DFT results

r2SCAN predicts that Bi2CuSbO4(TeO3)2 (P-1) has a bulk modulus B of 34 GPa. r2SCAN predicts that Li4Zn2GaNbS8 (P-42m) has a bulk modulus B of 40 GPa. PBEsol gives UCr4C4 (I4/m) a bulk modulus B of 249 GPa. r2SCAN gives CsHf3Ru3Ir8Sb2 (P4/mmm) a bulk modulus B of 100 GPa. r2SCAN predicts that Ga3AlN4 (Pmn21) has a bulk modulus B of 201 GPa. r2SCAN+rVV10 gives SrHo2Te4 (R-3m) a bulk modulus B of 29 GPa. r2SCAN+U+rVV10 predicts that Co4(HPO2Cl)(H2PO2)3Cl4·4H2O (P1) has a bulk modulus B of 18 GPa. r2SCAN predicts that Na4Mg3ZnH12 (P-1) has a bulk modulus B of 43 GPa. r2SCAN+U+rVV10 predicts that beta′-molybdenum trioxide (P21/c) has a bulk modulus B of 46 GPa. r2SCAN predicts that Na2Ga2ThSi3O12 (I41/acd) has a bulk modulus B of 159 GPa. r2SCAN predicts that MgCr2Pt9 (Cmmm) has a bulk modulus B of 228 GPa. r2SCAN gives Ra4Bi2RhIrO10 (C2) a bulk modulus B of 81 GPa. r2SCAN+rVV10 gives Cd3ZnSe4 (P-43m) a bulk modulus B of 57 GPa. r2SCAN+rVV10 gives AgCdBeAlS4 (Pc) a bulk modulus B of 77 GPa. r2SCAN predicts that Fe3Zn (Fm-3m) has a bulk modulus B of 162 GPa. r2SCAN gives CaNd2Os3Si9 (I4mm) a bulk modulus B of 123 GPa.